First-principles data

With TASK, we obtain for Al8Mo3 (space group C2/m) (remark: not checked against measurements; it has a gap in HSE06, so may be no metal) a ballistic conductance per unit area across the (111) plane of 0.0128 ×10¹⁵ S/m² and a direction-averaged specific Sharvin conductance of 0.0144 ×10¹⁵ S/m².

Calculations on the gas-phase dissociative ionization e⁻ + In(allyl)Me2 → InMe2⁺ + allyl + 2 e⁻ with PBE0-D3(BJ)//ωB97X-D3(BJ) (remark: not checked against measurements) yield a thermodynamic threshold (T = 0 K) of 7.76 eV.

Calculations on w-AlN:Sc with Sc at 41.7% of cation sites ((0001) film, -3% biaxial strain, one Al28Sc20N48 SQS) with r²SCAN+rVV10 (remark: not checked against measurements) yield a stiffened longitudinal acoustic velocity along c of 9.04 km/s.

With DFT (r2SCAN), we obtain for an In atom (bonded to 6 O; 3.84 Å from the defect) at interstitial H (charge +1; as a hydroxyl; nearest metals Zn at 2.3 Å, In at 2.6 Å, In at 2.6 Å, Zn at 2.6 Å and In at 2.9 Å) in a-InZnO (In:Zn = 2:1) (remark: such values missed their lab check, which had only other elements; a learned potential made the glass) a QCC C_Q for In-115 of 127 MHz and an EFG asymmetry parameter η of 0.75.

With DFT (r2SCAN), we obtain for a Ga atom (bonded to 4 O; 2.83 Å from the defect) at an O vacancy holding one H (charge +1; as H on metal; the missing O was bonded to 2 Ga and 1 Zn; nearest metals Ga at 1.8 Å, Zn at 2.0 Å, Ga at 2.8 Å, In at 2.9 Å and In at 3.4 Å) in non-crystalline InGaZnO4 (remark: not checked against measurements; a learned potential made the glass; includes a lasting rearrangement of the glass; without the cell's charged background, about 0.2 eV higher per unit of positive charge; with the core hole its sign may differ) an initial-state Ga 1s binding energy relative to the average for gallium in the defect-free film of 0.38 eV and a defect-induced initial-state shift in the Ga 1s binding energy of the same atom of 0.21 eV.

Calculations on a free-standing (011) film of 6 cation layers cut from polar orthorhombic (Pca21) ZrO2 (polar axis c, 1×2 cell, with 1 × (O²⁻ added on the positive face and O²⁻ taken off on the negative face) per 76 Å² cell) with r²SCAN+rVV10 (remark: not checked against measurements) yield a mean Bader charge of the cations in cation layer 1 from the face the polarization points toward of 2.60 e, a mean Bader charge of the cations in cation layer 2 from the face the polarization points toward of 2.66 e, a mean Bader charge of the cations in cation layer 3 from the face the polarization points toward of 2.68 e, a mean Bader charge of the cations in cation layer 4 from the face the polarization points toward of 2.67 e, a mean Bader charge of the cations in cation layer 5 from the face the polarization points toward of 2.67 e and a mean Bader charge of the cations in cation layer 6 from the face the polarization points toward of 2.60 e.

With HSE06 ΔSCF on r²SCAN+rVV10 geometries, we obtain for an F atom (bonded to Si of the surface; 0.6 Å below the adsorbate-free surface's top heavy atom) of reacted F2 (split into 2 × F (on Si)) on amorphous SiO2 after drying, with 1.4 free OH/nm² and exposed, strained Si centers (0.69 nm⁻² coverage) (remark: not checked against measurements; one small patch, and a learned potential made the glass; the surface is metastable, as it has a lower form; other products may be lower) a ΔBE(F 1s) vs. F bonded to F in F2(g) of -3.95 eV.

Calculations on Al-substituted polar orthorhombic ZrO2 with Al on 6.25% of cation sites and 1.56% of the O sites vacant to compensate it (coherent with the (001) plane of the polar phase at +3% biaxial strain, in its own most stable orientation, one SQS supercell (Zr30Al2O63)) with DFT (r2SCAN) (remark: not checked against measurements) yield a minimum pseudocubic lattice parameter of 4.971 angstrom, a b_pc (a_pc ≤ b_pc ≤ c_pc) of 5.206 angstrom and a length of the longest pseudocubic cell edge of 5.434 angstrom.

With PBE0-D3(BJ)//ωB97X-D3(BJ), we obtain for the gas-phase reaction Hf(CH3O)3Cp + Si(OH)(NH2)3 → Hf(OSi(NH2)3)(CH3O)3 + CpH (second reactant: a molecular model of a silanol on nitride; surface modeled: silicon nitride) (remark: not checked against measurements; the new group bends back onto the metal, which a surface may not allow) an enthalpy change of the reaction at 298 K of -18.2 kJ/mol.

With harmonic transition-state theory on optB88-vdW//rev-vdW-DF2, we obtain for the reaction cyclo[C(CH2CH3)CH2CH2CHCH]* → EtCpH* + H* on Ru/Si-terminated CsCl-type RuSi(110) (EtCpH: 1-ethylcyclopentadiene) (remark: the same calculation in rev-vdW-DF2 missed its lab check on barriers) a log10 k_f(200 °C) in s⁻¹ of 5.1, a log10 k_f(300 °C) in s⁻¹ of 6.5, a log10 k_f(400 °C) in s⁻¹ of 7.5 and a log10 of the site-normalized backward rate constant in s⁻¹ at unit coverages, 300 °C of 5.6.

Calculations on lanthanum incorporated on the silicon sublattice in 4H-silicon carbide (space group P6_3mc) (4H, Si(k) site, q = -1, defect concentration 1×10²⁰ cm⁻³, free-carrier scattering neglected) with r²SCAN + T-matrix and Boltzmann transport (remark: this method missed its lab check on dopants that give free carriers; the defect's scattering is probably a little low) yield a mean phonon-defect scattering rate at 2 THz (force-constant perturbation only) of 0.92 ns⁻¹, a mean phonon-defect scattering rate at 3 THz (force-constant perturbation only) of 6.4 ns⁻¹, a mean phonon-defect scattering rate at 4 THz (force-constant perturbation only) of 47 ns⁻¹, a mean phonon-defect scattering rate at 6 THz (force-constant perturbation only) of 300 ns⁻¹, a mean phonon-defect scattering rate at 8 THz (force-constant perturbation only) of 130 ns⁻¹ and a mean phonon-defect scattering rate at 12 THz (force-constant perturbation only) of 67 ns⁻¹.

Calculations on Si–O scission by HF(aq) + H3O⁺(aq) in the SiF3-OGe(OH)3 cluster representing the oxide of SiGe (reactants plus 3 explicit H2O, preformed etchant complex conc. 1 M, associative mechanism) with ωB97M-V/SMD//B3LYP-D4 (remark: this method missed its lab check) yield a reactant complex (RC) electronic energy relative to infinitely separated reactants of -48.0 kJ/mol, a TS1 electronic energy relative to infinitely separated reactants (Si-F bond forming, H transferring) of -39.4 kJ/mol, an electronic energy of INT1 (adduct) relative to the isolated reactants of -81.6 kJ/mol, an electronic energy of TS2 (Si–O bond formation) relative to separated reactants of -57.2 kJ/mol, an electronic energy ΔE of intermediate 2 (adduct) referenced to the free reactants of -63.2 kJ/mol and a ΔE_el of the H-transfer transition state TS3 vs. separated reactants of -63.6 kJ/mol.

With harmonic transition-state theory on rev-vdW-DF2, we obtain for loss of a C atom from CH2C* to the Co/Si-terminated CoSi(100) surface, leaving CH2* + C* (remark: this method missed its lab check on barriers) a log10 k_f(200 °C) in s⁻¹ of -6.5, a log10 k_f(300 °C) in s⁻¹ of -3.1 and a log10 k_f(400 °C) in s⁻¹ of -0.7.

Calculations on the gas-phase dissociative electron attachment e⁻ + SiCl2(SMe) → SiCl(SMe)⁻ + Cl with B2GP-PLYP-D3(BJ)//ωB97X-D3(BJ) (remark: not checked against measurements) yield a thermodynamic threshold (T = 0 K) of 1.95 eV.

With r²SCAN+rVV10, we obtain for single Sn atom on free-standing ML 1H-MoSe2 with one empty Se column (activated state for permeation through the membrane) an atom–sheet distance, measured from the sheet's mid-plane of 1.13 angstrom, a Bader effective charge of Sn, positive for electron loss of 0.05 e, a Sn magnetic moment (Hirshfeld) of 0.00 μB, a net spin moment of 0 μB, a minimum Sn–Mo distance of 2.61 angstrom and a deformation energy of the sheet of 4.03 eV.

With DFT (r2SCAN), we obtain for a Ga atom (bonded to 4 O; 3.66 Å from the defect) at an O vacancy holding one H (charge +1; as H on metal; the missing O was bonded to 2 Ga and 2 Zn; nearest metals Ga at 1.7 Å, Zn at 2.5 Å, Zn at 2.7 Å, Zn at 3.4 Å and Ga at 3.6 Å) in a-GaZnO (Ga:Zn = 1:2) (remark: such values missed their lab check; a learned potential made the glass; includes a lasting rearrangement of the glass) a C_Q (e²qQ/h) of ⁷¹Ga of 29.6 MHz and an EFG asymmetry parameter η of 0.84.

With DFT (r2SCAN), we obtain for an O atom (bonded to 2 In and 1 Ga; 3.07 Å from the defect) at interstitial H (charge +1; as a hydroxyl; nearest metals Zn at 2.3 Å, Ga at 2.4 Å, Zn at 2.9 Å, Zn at 3.0 Å and In at 3.0 Å) in amorphous In-Ga-Zn oxide (In:Ga:Zn = 2:1:1) (remark: such values missed their lab check; a learned potential made the glass; the structure isn't a minimum in HSE06) a C_Q(¹⁷O) of 5.77 MHz and an EFG asymmetry parameter η of 0.50.

Calculations on substitutional Mg on the Ta site in amorphous Ta4N5 (average over sites) with DFT (r2SCAN) (remark: a learned potential made the glass) yield a Bader effective charge of Mg, positive for electron loss of 1.71 e, a volume of the Bader basin of Mg of 5.0 Å³, a magnetic moment of the magnesium atom, m(Mg) of 0.0 μB and a nearest-neighbor distance of Mg of 2.06 angstrom.

With RPA@PBEsol//r²SCAN+rVV10, we obtain for adsorption system of CF2 on hydroxylated Al2O3(0001) (α phase), 15.3 bridging OH nm^-2 (molecular adsorption, coverage 0.73 nm⁻²) (remark: not checked against measurements) an energy of adsorption, negative when adsorption is favorable of -0.28 eV.

With DFT (LDA), we obtain for Ge-substituted Pca2₁ ZrO2, 6.25% of cation sites (coherent with the (111) plane of the polar phase at 0% biaxial strain, in its own most stable orientation, one SQS supercell (Zr30Ge2O64)) (remark: not checked against measurements) a minimum pseudocubic lattice parameter of 4.988 angstrom, a b_pc (a_pc ≤ b_pc ≤ c_pc) of 5.010 angstrom and a length of the longest pseudocubic cell edge of 5.237 angstrom.

With r²SCAN-D4/SMD//B3LYP-D4 with 12 explicit outer waters, we obtain for [Zn(H2O)6]^2+ + C3H3NS <=> [Zn(C3H3NS)(H2O)5]^2+ + H2O (aqueous) (ligand, in any protonation state: thiazole) (remark: the same calculation in ωB97M-V/SMD missed its lab check; the method's mean absolute error on like measurements is 1.9 log units) a base-10 logarithm of the binding constant K at 25 °C of 3.1.

Calculations on neutral aqueous hydrolysis of In(OH)2(H2O)–PH2 (a cluster mimicking InP) at the In–P bond (neat H₂O, hydrolytic route, 2 added explicit H₂O) with LC-ωPBE-D3(BJ)/SMD//B3LYP-D4 (remark: this method missed its lab check; the metal has fewer neighbors than in many solids, so may react far more easily than its film; the metal may hold too few waters; ωB97M-V's barriers on metals are below measured ones) yield a largest free energy barrier at 25 °C measured from the reactants or any preceding minimum of 78.4 kJ/mol and a log10 of the pseudo-first-order Eyring rate constant per bond in s⁻¹ at 25 °C in pure water of -0.9.

With ωB97M-V//ωB97X-D3(BJ), we obtain for the gas-phase dissociation WCl5(OEt)⁻ → WCl5 + OEt⁻ (remark: not checked against measurements; far from the other functionals) a dissociation energy D_0 of 5.03 eV.

With RPBE on r²SCAN geometries, we obtain for an added B atom in a-Ti42C17N41 (initially placed in the largest voids and relaxed, averaged over sites) (remark: not checked against measurements; a learned potential made the glass) a heat of solution relative to bulk B of -0.08 eV.